Calculated properties

Task: estimate the DFT (r2SCAN) result for BaPO3 (R3m).
Answer: conduction-band effective mass 1.41 m0